{"compound": "amorphous In-Zn oxide (In:Zn = 1:2)", "system": "O atom (neighbours Zn at 1.95 Å (which has 4 O), In at 2.08 Å (4 O), In at 2.19 Å (5 O), Zn at 2.29 Å (5 O); 2.65 Å from the defect) at an O vacancy holding one H (charge -1; as H on metal; the missing O was bonded to 3 In and 2 Zn; nearest metals In at 1.8 Å, Zn at 2.1 Å, In at 2.3 Å, In at 2.8 Å and Zn at 2.9 Å)", "method": "r²SCAN", "remark": "not checked against measurements; a learned potential made the glass; it may ionize in a larger cell; metals trap two of the electrons, and in HSE06 such forms are almost never as stable as charge +1; without the cell's charged background, about 0.2 eV higher per unit of positive charge; with the core hole its sign may differ", "initial-state contribution to the O 1s binding energy shift from the average over O atoms in the defect-free film [eV]": 0.59, "change in the atom's initial-state O 1s binding energy on introducing the defect [eV]": 0.62}
{"compound": "amorphous InGaZnO4 generated with a cooling rate of 270 K/ps", "system": "O atom (bonded to 3 In; 3.01 Å from the defect) at an O vacancy with one H 2.3 Å away (charge -1; as H on metal; the missing O was bonded to 2 In and 2 Zn; the metals nearest to the vacant site are Zn at 1.6 Å, In at 1.8 Å, Zn at 1.9 Å, In at 2.3 Å and Ga at 3.4 Å)", "method": "r²SCAN", "remark": "not checked against measurements; a learned potential made the glass; it may ionize in a larger cell; metals trap two of the electrons, and in HSE06 such forms are almost never as stable as charge +1; without the cell's charged background, about 0.2 eV higher per unit of positive charge; with the core hole its sign may differ", "initial-state contribution to the O 1s binding energy shift from the average over O atoms in the defect-free film [eV]": -0.48, "change in the atom's initial-state O 1s binding energy on introducing the defect [eV]": 0.12}
{"compound": "amorphous In-Ga mixed oxide with a molar In-to-Ga ratio of 1:2", "system": "O atom (bonded to 1 In and 2 Ga; 3.01 Å from the defect) at an O vacancy (charge +2; the missing O was bonded to 3 Ga; nearest metals Ga at 2.1 Å, Ga at 2.4 Å, Ga at 2.5 Å, In at 3.2 Å and Ga at 3.3 Å)", "method": "r²SCAN", "remark": "not checked against measurements; a learned potential made the glass; without the cell's charged background, about 0.2 eV higher per unit of positive charge; with the core hole its sign may differ", "initial-state contribution to the O 1s binding energy shift from the average over O atoms in the defect-free film [eV]": -0.30, "change in the atom's initial-state O 1s binding energy on introducing the defect [eV]": 0.09}
{"compound": "amorphous Ga-Zn mixed oxide with a molar Ga-to-Zn ratio of 2:1", "system": "O atom (neighbours Ga at 1.82 Å (which has 4 O), Ga at 1.85 Å (4 O), Zn at 2.07 Å (5 O); 2.41 Å from the defect) at an O vacancy with one H 2.2 Å away (charge -1; as H on metal; the missing O was bonded to 2 Ga and 1 Zn; the metals nearest to the vacant site are Ga at 1.2 Å, Zn at 1.9 Å, Ga at 2.4 Å, Ga at 2.7 Å and Zn at 3.1 Å)", "method": "r²SCAN", "remark": "not checked against measurements; a learned potential made the glass; metals trap two of the electrons; without the cell's charged background, about 0.2 eV higher per unit of positive charge; with the core hole its sign may differ", "initial-state contribution to the O 1s binding energy shift from the average over O atoms in the defect-free film [eV]": -0.45, "change in the atom's initial-state O 1s binding energy on introducing the defect [eV]": -1.02}